crystal  symmetry  system  functional  volume [Å³ per atom]
WAs  Cmcm  -3% biaxial strain in the (001) plane  PET-OMAD-S (machine-learned potential)  15.2
Al2 In1 Po4 Tl1  P4/nbm  -  GGA-PBEsol  31.2
Si4 Ta1 V2 W4 Zr1  Amm2  -  r2SCAN+SOC  14.8
Au2 Co3 Mn2 N1 Ni1  Fmm2  -2.25% (001) biaxial strain  r²SCAN  12.0